{"formula": "VN", "sg": "#187", "case": "vacancy-mediated palladium diffusion, on the N sublattice, in a pair with one N vacancy", "xc": "DFT (r2SCAN)", "net atomic charge of Pd from Bader analysis, lowest-energy state [e]": -0.57, "magnetic moment of Pd in the lowest-energy state [Bohr magnetons]": 0.05, "ground-state relaxation volume [Å3]": 12.3, "d_min(Pd-V) in the lowest-energy configuration [Å]": 2.24, "d_min(Pd-N) in the lowest-energy configuration [Å]": 2.29}
{"formula": "Ti2AlC", "sg": "#194", "case": "palladium-on-titanium substitution (Pd_Ti)", "xc": "DFT (r2SCAN)", "q_Bader(Pd) [e]": -0.94, "local magnetic moment on Pd [Bohr magnetons]": 0, "relaxation volume ΔV_rel [Å3]": -3.0, "shortest Pd-C interatomic distance [Å]": 2.28, "shortest Pd-Al interatomic distance [Å]": 2.71}